First-principles data

Compound	Symmetry	Case	Method	Remark	Electron affinity [eV]
Zn5SSe2Te2(100)	I-4m2	t_film = 8.2 Å	HSE06	-	3.33
PbInClI2	Cmcm	two-dimensional crystal, thickness 1 layer	LDA	-	3.77
PtNi2F8	-	film with its surfaces parallel to the (001) planes, around 8 Å in thickness, indices relative to the ordered structure's axes, outermost F exchanged for Cl	r²SCAN	-	5.72
La2I5(110)	P2_1/m	t_film = 7.7 Å	r²SCAN	-	3.91
AlCrF6(11-20)	R-3	t_film = 12.4 Å	LDA	-	7.10
ordered Hg0.5Zn0.5S	-	film with its surfaces parallel to the (110) planes, film thickness ~8 Å, plane indexed on the ordered lattice	HSE06	-	3.99
magnesium cyanamide(010)	Pnma	t_film = 4.9 Å	r²SCAN	-	1.60
antifluorite dimagnesium carbide(110)	-	t_film = 15.3 Å	HSE06	-	3.00
Sn3Hf2Se10	C2/m	two-dimensional crystal, thickness 1 layer	HSE06+D3(BJ)	doubtful	5.97
ZrS2I2	C2/m	two-dimensional crystal, thickness 1 layer	r2SCAN+D3(BJ)	-	4.56
PdP2S6	C2	two-dimensional crystal, thickness 1 layer	rVV10	-	5.58
SnKH(010)	P2_1/m	t_film = 6.9 Å	sX-LDA	-	1.78
Pd3Fr2Te4(110)	Fmmm	t_film = 6.0 Å	HSE06	-	3.12
Cd2MgSSe2(100)	Cmc2_1	t_film = 12.6 Å	HSE03	-	4.00
SnPbPo2(11-20)	R-3m	t_film = 4.6 Å	PBEsol	-	3.80
CdRb2Cl2Br2(001)	I4/mmm	t_film = 8.4 Å	LDA	-	3.30
zirconium disulfide	-	selenium replacing sulfur (Se_S) in a sheet, x_Se = 2.08%	r²SCAN	-	5.24
SnHf2S5Se	-	neutral missing hafnium atom (V_Hf) (next to 6 S) in a sheet, simulation box of 27 atoms	HSEsol	doubtful	4.98
Al2Ga3PAs4(010)	Cm	t_film = 8.0 Å	TM	-	4.12
silver ferrite(001)	C2/c	t_film = 5.0 Å	HSE06	doubtful	3.95
PtFeTi2Sb2(110)	I-42d	t_film = 6.4 Å	vdW-DF3-opt2	-	4.49
Rb2LiCrI6	P-3m1	(10-10) surface, 13.6 Å film	r²SCAN	-	4.13
ullmannite-type IrSbS(001)	-	t_film = 12.1 Å	r²SCAN	-	4.51
copper aluminum diselenide(11-20)	R3m	t_film = 7.9 Å	HSE06	-	3.88